First-principles data

An oxygen divacancy (V_O–V_O) in α-Al2O3 (#167) (charge 0, atom: O with 4 Al at 1.85 to 1.99 Å, 2.5 Å from the defect) was studied in r2SCAN meta-GGA (remark: the vacancy's electrons may be shared out unevenly), where its ground-state Bader charge of O equals -1.71 e and its Bader charge difference Δq of O (defective minus pristine crystal) equals -0.04 e.
Within r2SCAN on HSE06 geometries, a carbon–silicon divacancy (V_C–V_Si) in 4H-SiC (4H, charge state -3, S = 1/2, hexagonal C and quasi-cubic Si sites, approximately Cs symmetry) is found to have a total carbon spin population of 0.26 electrons and a total silicon spin population of 0.74 electrons.
Within r2SCAN meta-GGA, the Σ99 (771)[1-10] symmetric tilt grain boundary in fcc Rh (remark: this method missed its lab check; a lower structure may exist) is found to have a grain boundary energy per unit area of 1.15 J m⁻² and a ΔV/A of 0.15 angstrom.
An O atom (in H3OSi; bonded to H and Si; accepting an H bond from O, donating an H bond to O) of the adsorbed product of the step O-SiH3* + H2O → O-SiH2(OH)* + H2 (earlier: SiH3(NiPr2) binds at O-H and loses NiPr2 as HNiPr2) on amorphous InGaZnO4 with 6.9 OH groups/nm² (surface coverage 0.86 nm⁻²) was studied in r2SCAN+rVV10 (remark: one small patch, and a learned potential made the glass; the surface is metastable, as it has a lower form; the product may have lower forms), where its r(O-H) equals 1.00 angstrom, its r(O-Si) equals 1.63 angstrom, its H···A distance as acceptor A in O–H···A equals 2.07 angstrom, its H···A contact length of the donated hydrogen bond (A = O) equals 1.62 angstrom and its height above the topmost non-hydrogen atom of the adsorbate-free surface equals 0.0 angstrom.
a (31-41) twin in hexagonal close-packed osmium was studied in RPBE (remark: not checked against measurements), where its separation work equals 4.94 J m⁻².
interstitial O at the coincidence interface of tetragonal MoSi2(110) with two sheets of graphene (most stable interstitial site, one solute atom per 0.71 nm², matched at 4:13 surface cells, rotated by 13.9°, graphene strained by 2.1% and 1.8%) was studied in r2SCAN+rVV10 (remark: not checked against measurements; an idealized interface, with no sites tried inside the graphene), where its energy change on segregation from an interstitial site in bulk MoSi2 (negative if energetically favourable) equals -4.46 eV.
Within r2SCAN meta-GGA, substitutional Cl at the O site in a-InGaZnO with In:Ga:Zn = 10:1:1 (O site, pre-defect bonds 1.86/1.87 Å to Ga and 1.97 Å to Zn, EF = EC, vs. ½Cl2 and ½O2) (remark: a learned potential made the glass; not checked against measurements; one site in one model; includes a lasting rearrangement of the glass) is found to have a formation energy in charge state +1 of 0.87 eV.
Within LAK on r2SCAN geometries, an In atom (bonded to 5 O; to 6 O without the defect; 2.55 Å from the defect) at an O vacancy (charge 0; the missing O was bonded to 4 In; nearest metals In at 1.7 Å, In at 2.1 Å, In at 2.5 Å, In at 2.6 Å and Ga at 3.8 Å) in a-In-Ga-O (cation ratio In:Ga = 1:1) (remark: such values missed their lab check, which had only other elements; a learned potential made the glass; includes a lasting rearrangement of the glass) is found to have an indium-115 quadrupolar coupling C_Q of 293 MHz.
EtNH2 adsorbed on bare RuAl(110) (coverage 1.00 per nm², intact) was studied in vdW-DF2 (remark: the same calculation in r2SCAN+rVV10 missed its lab check), where its adsorption energy E_ads (negative = exothermic) equals -0.97 eV.
Ge-Sn bond oxidation in an aqueous medium with H2O2 as the oxidizing agent (GeSn represented by a Ge(OH)3-SnH3 cluster) (3 additional explicit water molecules, 1 M etchant, stepwise oxidation) was studied in ωB97M-V/SMD//B3LYP-D4 (remark: this method missed its lab check; probably too high, as this functional overestimates saddles with a long O-O bond), where its electronic energy of the second transition state relative to the separated reactants (Sn-O forms, Ge-Sn breaks, O-O breaks and 2 H transfers) equals 72.0 kJ/mol.
the gas-phase dissociative electron attachment e⁻ + Hthd → thd + H⁻ (parent molecule: 2,2,6,6-tetramethyl-3,5-heptanedione (enol), thd: the neutral radical of the 2,2,6,6-tetramethyl-3,5-heptanedionato ligand) was studied in r2SCAN-D4//ωB97X-D3(BJ) (remark: not checked against measurements), where its minimum energy thermochemically required for the reaction at 0 K equals 3.39 eV.
Within optB88-vdW//rev-vdW-DF2, Si2H6 coadsorbed with a pre-existing Cp adlayer (1.9 per nm²) on Ni/Si-terminated NiSi(111) (1.54 nm² of surface per periodic cell) (remark: the same calculation in rev-vdW-DF2 missed its lab check on clean surfaces) is found to have an E_ads (negative if bound) of -0.58 eV.